Simulation summary

1. BaSrTi2O6 (Pm), +1.6% biaxial strain in the (100) plane, other dimensions held: vdW-DF-cx reciprocal of the direction-averaged inverse hole effective mass 1.232 m₀
2. wurtzite GaN (P63mc): PBE softest optical mode frequency at q = 0 (negative if unstable) 137.6 cm⁻¹
3. In2PBi (P3m1): PBEsol electronic density of states near the Fermi level (within about 0.2 eV) 0.147 states/eV per atom
4. Pb2ScTaS6 (Pmna, No. 53): PBE D_calc 5.963 g/cm3, average nearest-neighbour interatomic distance 2.543 angstrom, a-axis length 6.930 angstrom, unit-cell parameter b 9.660 angstrom, unit-cell parameter c 6.927 angstrom
5. zinc metasilicate (R32, No. 155): rigid-ion Morse (force field) compression modulus 220 GPa; vs lab value: ZnSiO3 (ilmenite): bulk modulus 216 GPa (K' assumed 4, static compression XRD)
6. GaScO3 (R3c, No. 161), -1.6% strain applied along the [11-20] axis: PET-OMAD-S (machine-learned potential) elastic strain energy 1.720 meV per atom, tension-positive uniaxial stress -3.254 GPa
7. TiB (Pnma), +2.25% shear strain between [001] and [010]: WC electronic density of states near the Fermi level (within about 0.2 eV) 0.496 states/eV per atom
8. MnFeTe2 (P-3m1): PBE avg. Fermi velocity v_F 3.602 10⁵ m/s, max. atomic spin moment m_s 3.527 Bohr magnetons
9. NiCuZn2 (Pmmm, No. 47): r²SCAN electronic density of states near the Fermi level (within about 0.2 eV) 0.377 states/eV per atom, avg. Fermi velocity v_F 6.980 10⁵ m/s
10. Mo6BC3 (Amm2): PET-OMat-S (machine-learned potential) formation energy 0.07 eV atom⁻¹
11. MoCu2Al (F-43m, No. 216): PBEsol magnetic moment per atom 0.30 μB/atom
12. Cd2PbZnO4 (Amm2), at 6 GPa: PBE+D3(BJ) V/N 13.3 Å³/atom
13. AlBN2 (P3m1): PBE+D3(BJ) (remark: doubtful) electronic density of states near the Fermi level (within about 0.4 eV) 0.244 states/eV per atom
14. MgInAlO4 (R3m, No. 160): PBEsol+U V/N 11.2 Å³/atom
15. ordered In0.5Al0.5N (P3m1, No. 156): GLLB-SC computed minimum direct band gap 2.048 eV; vs lab value: In0.5Al0.5N (alloy, wurtzite, P63mc): optical gap 2.56 eV (film, sputtered on sapphire, degenerate n-type 10^20-10^21 cm-3, Burstein-Moss shifted)
16. Cu2GaVSe4 (I-4): PET-OMat-S (machine-learned potential) formation energy -0.40 eV atom⁻¹
17. beta-GaAlO3 (C2/m, No. 12), (010) biaxial strain, ε = +3.6%: r2SCAN+D3(BJ)-ATM softest optical mode frequency at q = 0 (negative if unstable) 124.3 cm⁻¹
18. RuNi6Al (P4/mmm, No. 123), +1.6% uniaxial deformation along [110], cell otherwise fixed: PBE computed band gap E_g 0.00 eV
19. ordered Ga0.5Al0.5As (Cm, No. 8), (001) biaxial strain, ε = +1%: LDA electron effective mass 0.06 m₀
20. Ti3TaNb4Ru8 (P4mm, No. 99): SCAN electronic density of states near the Fermi level (within about 0.4 eV) 0.701 states/eV per atom
21. GST-124 (R3m, No. 160): rVV10 V/N 32.8 Å³/atom
22. FePdCo2 (I4/mmm, No. 139), (001) biaxial strain, ε = +1.2%: PBEsol V/N 12.0 Å³/atom
23. LaMg3Si2 (P6/mmm, No. 191): PET-OMAD-S (machine-learned potential) (remark: without LO-TO splitting) maximum zone-center phonon frequency (no LO-TO splitting) 361 cm⁻¹
24. L12 AuAg3: r²SCAN (remark: doubtful) avg. Fermi velocity v_F 11.05 10⁵ m/s